[r²SCAN] La3ScS6 (lanthanum scandium sulfide) (P3m1) (remark: without LO-TO splitting): highest zone-center phonon frequency = 338 cm⁻¹
[MACE-MPA-0 (machine-learned potential)] Sr3Sc2O7 (strontium scandium oxide) (I4/mmm): elastic constant C44 = 27.53 GPa, Poisson's ratio (Hill average) = 0.327, longitudinal speed of sound in a polycrystal = 6.131 km/s, transverse speed of sound in a polycrystal = 3.107 km/s, elastic Debye temperature = 422.0 K